Simulation summary

Formula; Space group; Method; Remark; Formation energy from the elements [eV atom⁻¹]
PdV; P4/nmm; GGA-PBEsol; -; -0.19
Cs4SnPbSb4; I222; rev-vdW-DF2; -; -0.36
Rh3P2; P-4m2; MACE-MPA-0 (machine-learned potential); -; -0.66
CuScHf; P4/mmm; PET-OMat-S (machine-learned potential); -; -0.10
CuAgZr2; P4mm; rVV10; doubtful: it includes the strain energy of another functional's geometry; -0.12
Sr3VAsO8; R3m; AM05; -; -2.63
HgCaBr2; R-3m; LDA; doubtful: it includes the strain energy of another functional's geometry; -1.61
NbZrCO; P4/mmm; RPA@r²SCAN; doubtful: it includes the strain energy of another functional's geometry; -1.54
Cs2OsO2F4; C2/m; AM05; doubtful: it includes the strain energy of another functional's geometry; -1.99
ordered Hf0.75Ti0.25RhSb; P-43m; rSCAN; -; -1.02
CaHN; I4mm; PBEsol+D3(BJ); doubtful: it includes the strain energy of another functional's geometry; -0.94
Pd3Mg2Sb; P-3m1; r²SCAN+D3(BJ)-ATM; -; -0.67